{"formula": "hexagonal CoGd6Te2", "sg": "No. 189", "xc": "r2SCAN", "ρ [g/cm3]": 8.45, "energy relative to competing phases [meV per atom]": 29, "energy of cohesion [eV atom⁻¹]": 4.43, "Fermi-level density of states [per eV per atom]": 0.83}